DFT results

At the r2SCAN level, ErMgAg (P-62m) shows an unscreened plasma frequency of 4.04 eV, a √⟨v_F²⟩ of 4.34 ×10⁵ m/s, a ρλ of 14.4 ×10⁻¹⁶ Ω m², a minimum unscreened plasma frequency of 3.41 eV, a plasma frequency along the direction where it is highest of 5.07 eV and a ρλ along the most favorable axis of 8.69 ×10⁻¹⁶ Ω m².

According to r2SCAN, Sr$_2$AgGa$_3$Ge$_4$ (P-4m2) has an unscreened plasma frequency of 4.78 eV, a √⟨v_F²⟩ of 8.17 ×10⁵ m/s, a ρλ of 20.2 ×10⁻¹⁶ Ω m², a minimum unscreened plasma frequency of 1.54 eV, a plasma frequency along the direction where it is highest of 5.75 eV and a ρλ along the most favorable axis of 14.3 ×10⁻¹⁶ Ω m².

According to r2SCAN, WMo (C2/m) has an unscreened plasma frequency of 7.44 eV, a √⟨v_F²⟩ of 8.51 ×10⁵ m/s, a ρλ of 7.99 ×10⁻¹⁶ Ω m², a minimum unscreened plasma frequency of 7.30 eV, a plasma frequency along the direction where it is highest of 7.58 eV and a ρλ along the most favorable axis of 7.58 ×10⁻¹⁶ Ω m².

At the r2SCAN level, Hf2ZrNi4As4 (Pm) shows an unscreened plasma frequency of 1.08 eV, a √⟨v_F²⟩ of 2.23 ×10⁵ m/s, a ρλ of 102 ×10⁻¹⁶ Ω m², a minimum unscreened plasma frequency of 0.82 eV, a plasma frequency along the direction where it is highest of 1.25 eV and a ρλ along the most favorable axis of 74.6 ×10⁻¹⁶ Ω m².

According to r2SCAN, Pt5Ga2 (Pnma) has an unscreened plasma frequency of 2.11 eV, a √⟨v_F²⟩ of 2.44 ×10⁵ m/s, a ρλ of 30.3 ×10⁻¹⁶ Ω m², a minimum unscreened plasma frequency of 1.92 eV, a plasma frequency along the direction where it is highest of 2.22 eV and a ρλ along the most favorable axis of 25.6 ×10⁻¹⁶ Ω m².

According to r2SCAN, Fe$_3$Co (Pmma) has an unscreened plasma frequency of 6.13 eV, a √⟨v_F²⟩ of 7.17 ×10⁵ m/s, a ρλ of 11.0 ×10⁻¹⁶ Ω m², a minimum unscreened plasma frequency of 6.00 eV, a plasma frequency along the direction where it is highest of 6.31 eV and a ρλ along the most favorable axis of 9.77 ×10⁻¹⁶ Ω m².

At the r2SCAN level, MoPt$_6$Cu (P4/mmm) shows an unscreened plasma frequency of 3.60 eV, a √⟨v_F²⟩ of 3.13 ×10⁵ m/s, a ρλ of 13.0 ×10⁻¹⁶ Ω m², a minimum unscreened plasma frequency of 2.41 eV, a plasma frequency along the direction where it is highest of 4.07 eV and a ρλ along the most favorable axis of 10.3 ×10⁻¹⁶ Ω m².

At the r2SCAN level, Ti$_3$Rh$_4$Zn (R-3m) shows an unscreened plasma frequency of 3.46 eV, a √⟨v_F²⟩ of 2.38 ×10⁵ m/s, a ρλ of 10.7 ×10⁻¹⁶ Ω m², a minimum unscreened plasma frequency of 3.27 eV, a plasma frequency along the direction where it is highest of 3.55 eV and a ρλ along the most favorable axis of 10.4 ×10⁻¹⁶ Ω m².

At the r2SCAN level, Y11Ir4In9 (Cmmm) shows an unscreened plasma frequency of 3.07 eV, a √⟨v_F²⟩ of 4.06 ×10⁵ m/s, a ρλ of 25.2 ×10⁻¹⁶ Ω m², a minimum unscreened plasma frequency of 1.56 eV, a plasma frequency along the direction where it is highest of 4.60 eV and a ρλ along the most favorable axis of 12.9 ×10⁻¹⁶ Ω m².

At the r2SCAN level, BaMg$_5$Pd$_2$ (Immm) shows an unscreened plasma frequency of 4.83 eV, a √⟨v_F²⟩ of 6.29 ×10⁵ m/s, a ρλ of 14.6 ×10⁻¹⁶ Ω m², a minimum unscreened plasma frequency of 4.49 eV, a plasma frequency along the direction where it is highest of 5.31 eV and a ρλ along the most favorable axis of 12.1 ×10⁻¹⁶ Ω m².

According to r2SCAN, TiRuAl (Cmcm) has an unscreened plasma frequency of 3.59 eV, a √⟨v_F²⟩ of 3.53 ×10⁵ m/s, a ρλ of 14.5 ×10⁻¹⁶ Ω m², a minimum unscreened plasma frequency of 2.86 eV, a plasma frequency along the direction where it is highest of 4.16 eV and a ρλ along the most favorable axis of 11.8 ×10⁻¹⁶ Ω m².

At the r2SCAN level, Y$_2$Zr$_3$Si$_4$ (P2$_1$/c) shows an unscreened plasma frequency of 2.14 eV, a √⟨v_F²⟩ of 2.41 ×10⁵ m/s, a ρλ of 27.6 ×10⁻¹⁶ Ω m², a minimum unscreened plasma frequency of 2.03 eV, a plasma frequency along the direction where it is highest of 2.27 eV and a ρλ along the most favorable axis of 24.9 ×10⁻¹⁶ Ω m².

At the r2SCAN level, LaPd$_2$P$_2$ (P4/nmm) shows an unscreened plasma frequency of 3.82 eV, a √⟨v_F²⟩ of 5.92 ×10⁵ m/s, a ρλ of 20.6 ×10⁻¹⁶ Ω m², a minimum unscreened plasma frequency of 2.52 eV, a plasma frequency along the direction where it is highest of 4.32 eV and a ρλ along the most favorable axis of 15.9 ×10⁻¹⁶ Ω m².

According to r2SCAN+rVV10, PdTe2Se4 (Cmmm) has an unscreened plasma frequency of 4.84 eV, a √⟨v_F²⟩ of 6.89 ×10⁵ m/s, a ρλ of 16.3 ×10⁻¹⁶ Ω m², a minimum unscreened plasma frequency of 4.51 eV, a plasma frequency along the direction where it is highest of 5.27 eV and a ρλ along the most favorable axis of 14.2 ×10⁻¹⁶ Ω m².

According to r2SCAN, La$_2$Pd$_3$CuSi$_4$ (P-4m2) has an unscreened plasma frequency of 4.79 eV, a √⟨v_F²⟩ of 6.36 ×10⁵ m/s, a ρλ of 14.0 ×10⁻¹⁶ Ω m², a minimum unscreened plasma frequency of 3.65 eV, a plasma frequency along the direction where it is highest of 5.26 eV and a ρλ along the most favorable axis of 11.7 ×10⁻¹⁶ Ω m².

At the r2SCAN level, YIrSi$_2$ (Immm) shows an unscreened plasma frequency of 3.36 eV, a √⟨v_F²⟩ of 4.85 ×10⁵ m/s, a ρλ of 22.9 ×10⁻¹⁶ Ω m², a minimum unscreened plasma frequency of 2.51 eV, a plasma frequency along the direction where it is highest of 4.54 eV and a ρλ along the most favorable axis of 12.6 ×10⁻¹⁶ Ω m².

According to r2SCAN, Sc3IrPd2Al3 (P-62m) has an unscreened plasma frequency of 3.28 eV, a √⟨v_F²⟩ of 3.44 ×10⁵ m/s, a ρλ of 17.1 ×10⁻¹⁶ Ω m², a minimum unscreened plasma frequency of 2.61 eV, a plasma frequency along the direction where it is highest of 4.32 eV and a ρλ along the most favorable axis of 9.14 ×10⁻¹⁶ Ω m².

According to r2SCAN, V$_6$CoAu (Pm-3) has an unscreened plasma frequency of 2.45 eV, a √⟨v_F²⟩ of 1.65 ×10⁵ m/s, a ρλ of 15.3 ×10⁻¹⁶ Ω m² and a spin polarization of the current of -1 %.

According to r2SCAN, HfTiFeCo (F-43m) has an unscreened plasma frequency of 4.42 eV, a √⟨v_F²⟩ of 5.37 ×10⁵ m/s, a ρλ of 13.8 ×10⁻¹⁶ Ω m² and a spin polarization of the current of 78 %.

At the r2SCAN+U level, CrIrO$_4$ (Cmmm) shows an unscreened plasma frequency of 2.49 eV, a √⟨v_F²⟩ of 2.55 ×10⁵ m/s, a ρλ of 21.8 ×10⁻¹⁶ Ω m², a minimum unscreened plasma frequency of 2.07 eV, a plasma frequency along the direction where it is highest of 3.00 eV and a ρλ along the most favorable axis of 16.7 ×10⁻¹⁶ Ω m².

According to r2SCAN, CaYPdAg (F-43m) has an unscreened plasma frequency of 5.85 eV, a √⟨v_F²⟩ of 6.93 ×10⁵ m/s and a ρλ of 10.2 ×10⁻¹⁶ Ω m².

At the r2SCAN level, MgRh$_3$Al$_2$ (P-3m1) shows an unscreened plasma frequency of 5.06 eV, a √⟨v_F²⟩ of 8.14 ×10⁵ m/s, a ρλ of 16.4 ×10⁻¹⁶ Ω m², a minimum unscreened plasma frequency of 4.49 eV, a plasma frequency along the direction where it is highest of 5.33 eV and a ρλ along the most favorable axis of 15.2 ×10⁻¹⁶ Ω m².

According to r2SCAN, KMg$_3$In$_2$ (Immm) has an unscreened plasma frequency of 4.06 eV, a √⟨v_F²⟩ of 5.69 ×10⁵ m/s, a ρλ of 18.8 ×10⁻¹⁶ Ω m², a minimum unscreened plasma frequency of 2.93 eV, a plasma frequency along the direction where it is highest of 5.51 eV and a ρλ along the most favorable axis of 11.9 ×10⁻¹⁶ Ω m².

According to r2SCAN, Sc4GePSe2 (P2/m) has an unscreened plasma frequency of 3.70 eV, a √⟨v_F²⟩ of 6.43 ×10⁵ m/s, a ρλ of 23.3 ×10⁻¹⁶ Ω m², a minimum unscreened plasma frequency of 3.47 eV, a plasma frequency along the direction where it is highest of 3.85 eV and a ρλ along the most favorable axis of 21.8 ×10⁻¹⁶ Ω m².

According to r2SCAN, Sc$_6$IrAg$_5$ (Cmmm) has an unscreened plasma frequency of 4.14 eV, a √⟨v_F²⟩ of 4.31 ×10⁵ m/s, a ρλ of 13.2 ×10⁻¹⁶ Ω m², a minimum unscreened plasma frequency of 3.55 eV, a plasma frequency along the direction where it is highest of 4.80 eV and a ρλ along the most favorable axis of 10.6 ×10⁻¹⁶ Ω m².

At the r2SCAN level, Zr$_2$CSe (R-3m) shows an unscreened plasma frequency of 2.52 eV, a √⟨v_F²⟩ of 4.08 ×10⁵ m/s, a ρλ of 35.8 ×10⁻¹⁶ Ω m², a minimum unscreened plasma frequency of 0.94 eV, a plasma frequency along the direction where it is highest of 3.01 eV and a ρλ along the most favorable axis of 25.8 ×10⁻¹⁶ Ω m².

At the r2SCAN level, Mg$_4$AuGa$_3$ (P4/mmm) shows an unscreened plasma frequency of 8.68 eV, a √⟨v_F²⟩ of 13.0 ×10⁵ m/s, a ρλ of 8.99 ×10⁻¹⁶ Ω m², a minimum unscreened plasma frequency of 8.64 eV, a plasma frequency along the direction where it is highest of 8.74 eV and a ρλ along the most favorable axis of 8.88 ×10⁻¹⁶ Ω m².

At the r2SCAN level, Sr$_2$Pd$_3$ZnAl$_4$ (P-4m2) shows an unscreened plasma frequency of 4.74 eV, a √⟨v_F²⟩ of 5.90 ×10⁵ m/s, a ρλ of 13.7 ×10⁻¹⁶ Ω m², a minimum unscreened plasma frequency of 3.48 eV, a plasma frequency along the direction where it is highest of 5.26 eV and a ρλ along the most favorable axis of 10.9 ×10⁻¹⁶ Ω m².

At the r2SCAN level, Gd$_2$BiO$_2$ (I4/mmm) shows an unscreened plasma frequency of 4.61 eV, a √⟨v_F²⟩ of 11.6 ×10⁵ m/s, a ρλ of 26.8 ×10⁻¹⁶ Ω m², a plasma frequency along the direction where it is highest of 5.64 eV and a ρλ along the most favorable axis of 17.9 ×10⁻¹⁶ Ω m².

According to r2SCAN, YNiSi (Pnma) has an unscreened plasma frequency of 3.42 eV, a √⟨v_F²⟩ of 3.67 ×10⁵ m/s, a ρλ of 16.2 ×10⁻¹⁶ Ω m², a minimum unscreened plasma frequency of 2.77 eV, a plasma frequency along the direction where it is highest of 4.35 eV and a ρλ along the most favorable axis of 9.86 ×10⁻¹⁶ Ω m².

At the r2SCAN level, Zr4AuZnC2 (P-6m2) shows an unscreened plasma frequency of 3.15 eV, a √⟨v_F²⟩ of 3.19 ×10⁵ m/s, a ρλ of 18.5 ×10⁻¹⁶ Ω m², a minimum unscreened plasma frequency of 1.92 eV, a plasma frequency along the direction where it is highest of 3.61 eV and a ρλ along the most favorable axis of 14.2 ×10⁻¹⁶ Ω m².

According to r2SCAN, CaPt$_2$GaAl (I-4m2) has an unscreened plasma frequency of 5.97 eV, a √⟨v_F²⟩ of 8.06 ×10⁵ m/s, a ρλ of 11.5 ×10⁻¹⁶ Ω m², a minimum unscreened plasma frequency of 4.59 eV, a plasma frequency along the direction where it is highest of 6.55 eV and a ρλ along the most favorable axis of 9.33 ×10⁻¹⁶ Ω m².